When SnGe2Si3N8 [Pm] ((001) plane strained biaxially by +3.6%) is calculated with PBE0@PBE, the computed E_g^dir is 4.390 eV.
When Mo2WSi6 [C222] ((010) plane strained biaxially by -0.5%) is calculated with DFT-PBEsol, the computed band gap is 0.0 eV.
When Zn2MgO3 [P3m1] (ordered P3m1 structure with 17% unlike-atom pairs) is calculated with rigid-ion Morse (force field), the V/N is 12 A^3/atom.
We ran rev-vdW-DF2 on Ge2SSe [Pmn21] (ε_[100] = -1%, uniaxial) and found that its V/N is 22 A^3/atom.